First-principles data

[DFT-HSE06] K2NiO2 [I4/mmm], (110) surface, 8.3 Å film: mean NN distance = 2.090 Å, slab thickness between the outermost nuclei = 5.659 Å, smallest interatomic separation = 1.690 Å
[DFT-r2SCAN] Bi3InTe6 [Cmc2_1, #36]: calculated largest eigenvalue gap in the neighborhood of the Fermi level = 0.548 eV, calculated E_gap (HOMO-LUMO) = 0.548 eV
[HSE06+D3] scandium(III) iodide [R-3, #148]: calculated band gap = 3.21 eV
[DFT-HSE06] chalcopyrite AgInSe2 [I-42d], Ni substituting for Ag, 1 in 8 (remark: doubtful: it includes the strain energy of another functional's geometry): ΔE_sub = -0.12 eV
[DFT-PBEsol] Ti5Te8 [C2/m, #12], neutral Ti vacancy (VTi) (7-fold site), 26-atom cell: near-Fermi-level density of states (DOS, window half-width ≈ 0.4 eV) = 0.617 states/eV per atom
[HISS] Zn3V2O8 [R-3m]: effective mass of electrons = 3.33 m₀
[OFR2] Rb2SnBr2Cl4 [I4/mmm]: formation energy referenced to the Fm-3m phases of Rb2SnBr6 and Rb2SnCl6 = 4.493 meV per atom
[DFT-r2SCAN] ZrTiPd [P4/nmm]: unit-cell edge length a = 3.195 Å, lattice constant c = 10.58 Å, ρ_calc = 7.549 g cm⁻³, mean NN distance = 2.788 Å, smallest interatomic separation = 2.722 Å
[DFT-r2SCAN] Sb4Se3Te3 [Immm]: near-Fermi-level density of states (DOS, window half-width ≈ 0.2 eV) = 0.486 states/eV per atom
[WC] MgAu2ZnAl [P3m1, #156], neutral Al on the Mg site (AlMg), 30-atom cell: near-Fermi-level density of states (DOS, window half-width ≈ 0.4 eV) = 0.249 states/eV per atom
[rev-vdW-DF2] InBiO2, film with its surfaces parallel to the (10-10) planes, about 9 Å thick (on the ordered crystal's own axes), with Sb for the outermost Bi: workfunction = 4.54 eV
[DFT-PBEsol] trirutile zinc tantalate, (001) surface, 9.2 Å film: surface energy per unit area = 1.89 J/m²
[DFT-PBEsol] MgFeBi2O6 [R3], Ca substituting for Mg, 1 in 4: ΔE_sub = 0.70 eV
[MS-B86bl] WRuGe2 [Fm-3m, #225]: near-Fermi-level density of states (DOS, window half-width ≈ 0.4 eV) = 1.081 states/eV per atom
[SOGGA] Li4MgCdCo2N4 [Pm, #6] (remark: not the ground state): near-Fermi-level density of states (DOS, window half-width ≈ 0.4 eV) = 0.441 states/eV per atom, spin polarisation in the vicinity of the Fermi level = -25.04 %, largest atomic spin magnetic moment = 1.860 μB
[B3LYP] Sr2Te5Se [Cmm2]: energy at which optical absorption first reaches 10 per micrometre = 2.393 eV, reflectance (589 nm) = 33.63 %, refractive index at 589 nm = 3.753, extinction coefficient at 589 nm = 0.159, refractive index at 193 nm = 1.772, extinction coefficient at 193 nm = 2.000
[rev-vdW-DF2] Y4AsP2Se [P2/m, #10], substitutional S impurity at the Se site (SSe), 1 in 4 (remark: doubtful: it includes the strain energy of another functional's geometry): ΔE_sub = -0.61 eV
[DFT-HSE06] Pd3Au8 [C2/m], Cd substituting for Au (site 3 of 4), 1 in 24: near-Fermi-level density of states (DOS, window half-width ≈ 0.4 eV) = 0.234 states/eV per atom
[DFT-r2SCAN] Hf2PdCu2 [P4/mbm], (100) surface, 6.8 Å film: surface energy per unit area = 2.02 J/m²
[DFT-PBEsol] Ti5FeN6 [C2/m, #12], (010) surface, 4.5 Å film (remark: not the ground state): near-Fermi-level density of states (DOS, window half-width ≈ 0.2 eV) = 0.573 states/eV per atom, spin polarisation in the vicinity of the Fermi level = 21.19 %, largest atomic spin magnetic moment = 2.108 μB
[PET-OMat-S (machine-learned potential)] ZrIr2 [I4_1/amd, #141], (001) surface, 18.5 Å film: surface energy per unit area = 2.16 J/m²
[r2SCAN+SOC] Hf2AlN MAX phase, neutral N on the Al site (NAl), 32-atom cell, from the pure elements (remark: doubtful: it includes the strain energy of another functional's geometry): formation energy = 1.23 eV
[DFT-r2SCAN] BaCaMnTe3 [Cmcm, #63] (remark: not the ground state): calculated largest eigenvalue gap in the neighborhood of the Fermi level = 1.142 eV, calculated E_gap (HOMO-LUMO) = 1.142 eV
[r2SCAN+SOC] W2Mo2GeSi7 [P4mm, #99], neutral Ge on the Mo site (GeMo) (next to 10 Si), 48-atom cell, from the pure elements (remark: doubtful: it includes the strain energy of another functional's geometry): formation energy = 6.56 eV
[DFT-r2SCAN] Ge3Si [Cm], neutral Si-on-Ge antisite (site 5 of 12), 64-atom cell: mean outward displacement of first-shell atoms from the defect site = -0.035 Å, largest displacement of a host atom = 0.043 Å
[DFT-PBEsol] BaAu2SnS4 [I222, #23], (010) surface, 7.7 Å film: CBM depth below vacuum = 4.13 eV
[DFT-HSE06] Hf6PtP2 [P-62m]: near-Fermi-level density of states (DOS, window half-width ≈ 0.2 eV) = 0.410 states/eV per atom
[r2SCAN+D3(BJ)] Cu8In [I4/mmm, #139], (100) surface, 11.6 Å film: surface energy per unit area = 2.13 J/m²
[DFT-HSE06] SrMoF6 [R-3, #148]: largest atomic spin magnetic moment = 1.733 μB
[PET-OMat-S (machine-learned potential)] Sr2Pt3Sn [R-3m, #166], substitutional Na impurity at the Sr site (NaSr), 1 in 8: ΔE_sub = 0.88 eV
[DFT (LDA)] Y2NiZn [P4/mmm, #123], (110) surface, 9.7 Å film: near-Fermi-level density of states (DOS, window half-width ≈ 0.2 eV) = 0.780 states/eV per atom
[DFT (LDA)] AgZnInSe3 [Cm, #8], substitutional Hg impurity at the In site (HgIn), 1 in 6 (remark: doubtful: it includes the strain energy of another functional's geometry): ΔE_sub = 1.15 eV